Be<sub>2</sub>Ta<sub>6</sub>Sc<sub>2</sub>C<sub>9</sub> [R-3m, no. 166] was studied in r2SCAN meta-GGA, where its density equals 10.63 g cm⁻³, its decomposition energy ΔE<sub>d</sub> (compound minus competing phases) equals 40 meV/atom, its atomization energy per atom equals 7.63 eV atom⁻¹ and its density of states at the Fermi level equals 0.18 per eV per atom. Within r2SCAN+rVV10, Cr<sub>4</sub>As<sub>2</sub>O<sub>9</sub> [P321, no. 150] is found to have a density of 4.70 g cm⁻³, a decomposition energy ΔE<sub>d</sub> (compound minus competing phases) of 13 meV/atom and an atomization energy per atom of 5.20 eV atom⁻¹. Ca3Nd2Zn7 [Pbcm] was studied in r2SCAN meta-GGA (remark: 4f moments left out), where its net magnetization equals 0.00 Bohr magnetons per atom. Within r2SCAN meta-GGA, Fe<sub>2</sub>HgS<sub>4</sub> [P-42m, no. 111] is found to have a cell volume per atom of 22.4 A^3/atom.